Calculated properties

Calculations on an In atom (bonded to 5 O; 3.27 Å from the defect) at interstitial H (charge -1; as a hydroxyl; nearest metals Ga at 2.3 Å, In at 2.8 Å, In at 2.9 Å, In at 3.2 Å and In at 3.3 Å) in InGaZnO₄ in the amorphous state with HSE06 on r²SCAN geometries (remark: such values missed their lab check, which had only other elements; a learned potential made the glass; it may ionize in a larger cell; metals trap two of the electrons, and in HSE06 such forms are almost never as stable as charge +1) yield a C_Q(¹¹⁵In) of 203 MHz.